Calculated properties

Task: estimate the r²SCAN result for Ni2PdGe4 [R-3m, no. 166].
Answer: bulk modulus 136 GPa

Task: estimate the r²SCAN result for Pa2GeSbH2 [P-3m1, no. 164].
Answer: mean Bader basin volume (Pa) 20.8 Å³, mean Bader basin volume (Ge) 24.0 Å³, mean Bader basin volume (Sb) 30.2 Å³ and mean Bader basin volume (H) 6.5 Å³

Task: estimate the r2SCAN+rVV10 result for K4Y3PaS8 [R-3m, no. 166].
Answer: nearest neighbours (Y–S) 2.77 Å, nearest neighbours (Pa–S) 2.78 Å and nearest neighbours (K–S) 3.15 Å

Task: estimate the r²SCAN result for Pd8Ga2Sn [C2/m, no. 12].
Answer: mean Bader charge (Pd) -0.27 e, mean Bader charge (Ga) 0.69 e and mean Bader charge (Sn) 0.80 e